r2SCAN+rVV10 predicts that Sb_Pb in triclinic Ti₃Pb₂O₈ [P1̄, No. 2] (sublattice concentration 1/4) has a net spin magnetisation per cell of 1 μB and a max. atomic spin moment ms of 0.314 μB.
DFT-r2SCAN gives Cd_Si (site 2 of 2) in orthorhombic FeSi₂ [Cmce, No. 64] (doped with 6.25% cadmium) a net spin magnetisation per cell of 2 μB and a max. atomic spin moment ms of 1.342 μB.
DFT-r2SCAN predicts that a neutral H interstitial in RbAg3Te2 [P-3m1] (36-atom cell) has a net spin magnetisation per cell of 1 μB and a max. atomic spin moment ms of 0.196 μB.
DFT-r2SCAN predicts that H substituting for O (6-fold site) in Ca6SnO8 [Fm-3m] (1 in 16) (remark: doubtful) has a net spin magnetisation per cell of 0.123 μB and a max. atomic spin moment ms of 0.006 μB.
DFT-r2SCAN predicts that Mg substituting for Cu (site 2 of 3) in Co2NiCu3Al6 [P1] (1 in 9) (remark: doubtful) has a net spin magnetisation per cell of 3.818 μB.
GAM gives Co_Ni (site 1 of 2) in rhombohedral IrNi₂MgO₆ [R3, No. 146] (sublattice concentration 1/8) a net spin magnetisation per cell of 10.94 μB and a max. atomic spin moment ms of 1.176 μB.
DFT-PBEsol predicts that Te substituting for I (site 1 of 2) in Na2SrSnI6 [R3] (1 in 18) has a net spin magnetisation per cell of 1 μB and a max. atomic spin moment ms of 0.247 μB.
DFT-r2SCAN gives Vac_Rb× in monoclinic AuRbCsP [P2₁/m, No. 11] (32 atoms per supercell) (remark: doubtful: the moment doesn't fit the electron count, so bands are partly filled on this k-mesh) a net spin magnetisation per cell of 0.755 μB and a max. atomic spin moment ms of 0.089 μB.